Computed values

CuNiRu (space group Imm2) was studied in SCAN, where its near-Fermi-level density of states (DOS, window half-width ≈ 0.2 eV) equals 1.338 states/eV per atom and its mean Fermi speed equals 2.218 10⁵ m/s.
FePS4 (space group C2/m) (on the lattice of FePSe4) was studied in rev-vdW-DF2, where its near-Fermi-level density of states (DOS, window half-width ≈ 0.2 eV) equals 0.438 states/eV per atom, its spin polarization near E_F equals -84.95 % and its maximum local spin moment equals 1.066 μ_B.
Ca2Ir4InGe3 (space group P-4m2) (-3.6% uniaxial strain along [001]) was studied in hybrid DFT (HSE06), where its near-Fermi-level density of states (DOS, window half-width ≈ 0.2 eV) equals 0.331 states/eV per atom, its strain energy equals 6.670 meV/atom and its uniaxial tensile stress (negative in compression) equals -3.572 GPa.
TiMo5Ge2 (space group P-4m2) (at 12 GPa) was studied in LAK, where its near-Fermi-level density of states (DOS, window half-width ≈ 0.2 eV) equals 0.410 states/eV per atom.
Within hybrid DFT (HSE06), FeMn₅ (space group Cm) (+1.6% biaxial strain in the (100) plane, other dimensions held) is found to have a near-Fermi-level density of states (DOS, window half-width ≈ 0.2 eV) of 0.507 states/eV per atom, a strain energy of 11.03 meV/atom and an avg. in-plane stress (+ = tension) of 10.43 GPa.
Within HSEsol, C11b Cr2Al (space group I4/mmm) (at 6 GPa) is found to have a near-Fermi-level density of states (DOS, window half-width ≈ 0.2 eV) of 0.457 states/eV per atom and a mean Fermi speed of 5.038 10⁵ m/s.
Al₅Cu₂Ni₂Rh (space group P4mm) (+0.5% biaxial strain in the (001) plane) was studied in hybrid DFT (HSE06), where its near-Fermi-level density of states (DOS, window half-width ≈ 0.2 eV) equals 0.250 states/eV per atom.
Within DFT (r2SCAN), TaMo4Ni (space group P3m1) is found to have a near-Fermi-level density of states (DOS, window half-width ≈ 0.2 eV) of 1.022 states/eV per atom.
Within PBEsol+SOC, AgNiSn (space group F-43m) is found to have a near-Fermi-level density of states (DOS, window half-width ≈ 0.2 eV) of 0.536 states/eV per atom and a mean Fermi speed of 8.051 10⁵ m/s.
ScRuZn5 (space group P4/mmm) (-2.4% biaxial strain in the (001) plane) was studied in DFT (LDA), where its near-Fermi-level density of states (DOS, window half-width ≈ 0.2 eV) equals 0.643 states/eV per atom.
Within MS2, Hf₃N₄Zr₂ (space group C2/m) (at 7.5 GPa) is found to have a near-Fermi-level density of states (DOS, window half-width ≈ 0.2 eV) of 0.347 states/eV per atom.
Within r2SCAN+rVV10, a 2D form of Nb₂PdS₆ is found to have a near-Fermi-level density of states (DOS, window half-width ≈ 0.2 eV) of 0.139 states/eV per atom.